Calculated properties

Formula & Symmetry & Case & Method & Remark & Average DOS within approximately ±0.2 eV of the Fermi level [states/eV per atom] \\
\hline
InTi₄ & Immm & - & HSE & - & 0.599 \\
Ta2CN & P-6m2 & - & r²SCAN & - & 0.502 \\
CuPd₄Sn & C2/m & - & HSE & - & 0.304 \\
Co₃MoTi₄ (110) & P4/mmm & slab thickness = 10.7 Å & vdW-DF-C09 & - & 0.832 \\
Al₃Cu₃Pt₄ (112̄0) & P3m1 & slab thickness = 8.3 Å & HSEsol & - & 0.246 \\
GaInLaY & - & (110) slab, ≈8 Å thick, In → Pb substitution at the outermost In sites & HSE & - & 0.573 \\
LaZnAs2 & P4/nmm & (100) surface, 4.1 Å film & GGA-PBEsol & doubtful & 0.603 \\
Si2CGe & C2/m & (010) surface, 3.5 Å film & r²SCAN & - & 0.049 \\
Hf₆Sn₂Zn & - & (101̄0) slab, ~13 Å thick, indexed on the ordered crystal's axes, outermost Sn replaced by Sb & r²SCAN & - & 0.838 \\
Au₅Ni (100) & C2/m & slab thickness = 8.7 Å & r²SCAN & - & 0.560 \\
B₂Rh₂Sr (010) & Fddd & slab thickness = 4.7 Å & GGA-PBEsol & doubtful & 0.522 \\
Ta₂Ti (110) & I4/mmm & slab thickness = 13.9 Å & TASK & - & 1.393 \\
O₂Ru (100) & C2/m & slab thickness = 20.7 Å & TASK & - & 0.513 \\
Mg₂MnPd₃ (101̄0) & P3̄m1 & slab thickness = 3.8 Å & r²SCAN & not the ground state; doubtful & 0.376 \\
LaYAsSb & R3m & (11-20) surface, 10.8 Å film & r²SCAN & - & 0.253 \\
V7Rh & I4/mmm & (100) surface, 6.3 Å film & r²SCAN & - & 1.282 \\